| Compound | Case | Functional | Remark | Areal density of contacts from the film's O to the electrode's Ru [per nm²] | Shortest length of contacts from the film's O to the electrode's Ru [Å] | Mean length of contacts from the film's O to the electrode's Ru [Å] | Areal density of contacts from the film's Zr to the electrode's Ru [per nm²] | Shortest length of contacts from the film's Zr to the electrode's Ru [Å] | Mean length of contacts from the film's Zr to the electrode's Ru [Å] |
|---|---|---|---|---|---|---|---|---|---|
| ferroelectric o-phase (Pca21) Hf0.5Zr0.5O2 (111) layer between two grounded Ru (0001) contacts | 6 cation planes thick, ordered alloy, hcp Ru strained to fit the film, abrupt single-domain model, polarization counted from cubic fluorite, with 1/2 O removed and 1/2 F added for each outermost cation at its top interface, polarized away from the top interface, at the interface that the polarization points toward | r2SCAN+rVV10 | not checked against measurements | 6.6 | 2.04 | 2.09 | 17.7 | 2.94 | 3.39 |